Calculated properties

formula  space group  system  theory  remark  result  expt.
ScRuZn5  P4/mmm  -  PET-OMat-S (machine-learned potential)  -  bulk modulus B_0 79 GPa  -
indium lead antimonide InPbSb  No. 186  -  LDA  -  electronic DOS in a window of about ±0.2 eV centered on the Fermi energy 0.407 states/eV per atom  -
zirconium platinum sulfide ZrPtS₄  No. 13  -  HSE03+SOC  -  calculated energy band gap 1.72 eV  -
lanthanum ruthenium silicide LaRu₂Si  No. 63  -  r²SCAN  -  a 4.357 Å; lattice parameter b 16.31 Å; c 4.284 Å; density ρ 8.055 g/cm³; mean distance to the closest neighbouring atom 2.563 Å; shortest Si nearest-neighbour distance 2.399 Å  -
Cr3Si-type Nb₃Pt  -  biaxial ε_∥ = -3%, (110) plane  HSE  -  calculated energy band gap 0.00 eV  unstrained Nb3Pt (A15, Pm-3n): band gap 0 eV (a metal, no gap)
NaHS  No. 39  cell parameters taken from AgHS  rSCAN  -  CBM effective mass 0.37 m0  -
Sc₂S₂Te  No. 71  biaxial ε_∥ = -1.5%, (001) plane  HSE  -  calculated E_g (direct) 2.152 eV; hole effective mass (harmonic mean over directions) 0.278 m0; strain energy per atom 5.125 meV atom⁻¹; average in-plane stress (tensile positive) -2.156 GPa  -
Ti6Ge2Si  P-62m  -  PET-MAD-S 1.6 (machine-learned potential)  -  softest optical mode frequency at q = 0 (negative if unstable) 133.7 cm^-1  -
CaPb₃Ge₂O₈  No. 5  uniaxial strain ε = -0.5% along [010]  DD-r²SCANH  -  calculated E_g (direct) 4.916 eV  -
PbBF5  Pmn21  on the lattice of BaBF5  r²SCAN  -  median optical excitation energy 9.783 eV  -
Ni2Se  Cmcm  +2% uniaxial strain along [001], other dimensions held  r²SCAN  -  electronic DOS in a window of about ±0.2 eV centered on the Fermi energy 1.049 states/eV per atom  -
NaAg₃C₄N₄S₄  No. 1  -  GGA-PBEsol  doubtful  hole effective mass (harmonic mean over directions) 2.006 m0  -
Ga₂GeN  No. 194  P = 6 GPa  rSCAN  -  electronic DOS in a window of about ±0.2 eV centered on the Fermi energy 0.296 states/eV per atom  -
Zn₃Cd₂S₂Te₃  No. 8  -  GGA-PBEsol  -  volume per atom 26.4 Å³/atom  -
intermetallic AuIn₂SnBi  No. 156  +3% (0001) biaxial strain, out-of-plane dimension fixed  GGA-PBEsol  -  electronic DOS in a window of about ±0.2 eV centered on the Fermi energy 0.488 states/eV per atom; strain energy per atom 16.05 meV atom⁻¹; average in-plane stress (tensile positive) 3.021 GPa  -
chalcopyrite CuGaTe₂  No. 122  -  LDA  -  CBM effective mass 0.04 m0  -